Within r2SCAN, WNiB2 in Pnma, No. 62 is found to have an incompressibility of 326 GPa.
Within HSE06, SrBi2Te4 in R-3m, No. 166 is found to have a calculated band-gap energy of 1.1 eV.
Ni6GaSi in P4/mmm, No. 123 was studied in r2SCAN+DMFT at 600 K with a fixed double counting, where its relative change in resistivity for a tenfold reduction in the assumed scattering rate equals 81 %.
GaMoO4 in I4_1md, No. 109 was studied in r2SCAN, where its wavenumber of the lowest optical phonon at the Γ point equals 137 cm⁻¹.
Sn2Te5 in C2/m, No. 12 was studied in HSEsol, where its formation energy from the elements equals -0.1 eV per atom.
Y3ZnS2 in Immm was studied in r2SCAN, where its V/N equals 22 Å³/atom.
SrY2Se4 in Pnma, No. 62 was studied in HSE06, where its calculated band-gap energy equals 2.2 eV.
Within r2SCAN, the (111) surface of KNa2Sb in Fm-3m is found to have a surface energy of 0.3 J/m².
ZnTaO3 in P-31m was studied in r2SCAN, where its G equals 33 GPa and its tensile modulus equals 89 GPa.
Within r2SCAN, Ho6Tl2C in Fm-3m is found to have a formation energy from the elements of -0.5 eV per atom.
Bi2Si3O9 in P6_3/m, No. 176 was studied in strained cells' stresses (r2SCAN), where its longitudinal modulus used as AMSET input equals 120 GPa.
Within HSE06, on the structure from r2SCAN+rVV10, of the electrons alone, at long wavelengths, defect chalcopyrite MnGa2Se4 is found to have a linear birefringence of 0.029 and a n of 2.495.
Within linear response in LDA, Zr2TiN3 in Immm, No. 71 is found to have a maximum Stoner factor of 0.59.
the MgCuSb(410) surface in Pnma, No. 62 was studied in r2SCAN, where its surface energy equals 0.6 J/m².
Sr2VCl6 in C2/m, No. 12 was studied in r2SCAN+U+rVV10, where its four-phonon scattering fraction for heat-carrying modes at 300 K from the Boltzmann transport equation with r2SCAN+U equals 9.0 % and its MFP above which phonons contribute half of κL at 300 K from the Boltzmann transport equation with r²SCAN+U equals 26.0 nm.
Within r2SCAN, the Zr5Te6(20-21) surface in P-3m1, No. 164 is found to have a surface energy of 0.7 J/m².
KBa2Nb3O9 in P-3m1, No. 164 was studied in G0W0@r2SCAN, where its G0W0 band narrowing at the Fermi level (r2SCAN starting point) equals 8 %, its width of the occupied bands in r²SCAN-based single-shot GW equals 0.77 eV and its Fermi-level renormalisation factor Z from single-shot GW on r²SCAN equals 0.638.
Within r2SCAN+D4, ThH2I2 in R-3m, No. 166 is found to have a formation energy from the elements of -1.1 eV per atom.
Within r2SCAN+rVV10, Rb2HgAsBr6 in Fm-3m is found to have a V/N of 33 Å³/atom.
4H-ZnS in P6_3mc, No. 186 was studied in strained cells' stresses (r2SCAN), where its longitudinal modulus used as AMSET input equals 126 GPa.
MgGa2GeN4 in Pmn2_1, No. 31 was studied in an independent-particle absorption spectrum (r2SCAN, shifted to G0W0's gap), where its E(α = 1 μm⁻¹) equals 4.04 eV, its calculated optical absorption edge minus bandgap equals 0.04 eV, its birefringence at 589 nm equals 0.017 and its n(589 nm) equals 2.18.
Within r2SCAN with the gap of HSE06, with independent particles, La3YO6 in Ia-3, No. 206 is found to have a maximum principal index of refraction at λ = 532 nm of 1.98.
Within derived from AMSET without the carriers' screening of phonons (r2SCAN's bands fitted to HSE06's, with spin-orbit coupling), and from the phonons' Boltzmann equation (r2SCAN), Zn2TeS in Cm is found to have a peak dimensionless figure of merit for electron carriers at 300 K with the calculated phonon thermal conductivity κph of 0.0083.
In2Se5 in C2/m, No. 12 was studied in rev-vdW-DF2, where its net magnetization equals 0.0 μ_B/atom.
Within r2SCAN, CoPt3 in Pm-3m, No. 221 is found to have a G of 96 GPa and a tensile modulus of 255 GPa.
Within r2SCAN, Hf4In5Al in P4/m, No. 83 is found to have an rms group velocity of electrons at the Fermi energy of 4.90 10⁵ m/s, a plasma energy along the a direction of 3.97 eV, a b-axis plasma frequency of 3.97 eV and a c-axis plasma frequency of 3.08 eV.
Within HSE06, hexagonal InGaO3 in P63/mmc is found to have a calculated Eg (direct) of 3.54 eV, a ρ of 6.73 g/cm³ and an E_hull (compound itself excluded from the hull) of 10 meV per atom. Measurements on InGaO3 (β-Ga2O3 type, C2/m) find a band gap of 3.3 eV (approximate).
MgBeSn2Sb4 in I-4, No. 82 was studied in r2SCAN+rVV10, where its net magnetization equals 0.0 μ_B/atom.
Within r2SCAN, GdCo2In in Pmma, No. 51 is found to have a net magnetization of 0.0 μ_B/atom.
Within r2SCAN+U, Sr2CuO3 in Immm is found to have a formation energy from the elements of -2.4 eV per atom.
Os2Al3 in I4/mmm, No. 139 was studied in r2SCAN, where its ρ equals 11.21 g/cm³, its E_coh equals 5.96 eV per atom and its total DOS at the Fermi energy equals 0.295 per eV per atom.
Within r2SCAN, the (010) surface of LiGaGe2Se6 in Cc (remark: perhaps lowered by a distortion) is found to have a surface energy of 0.4 J/m².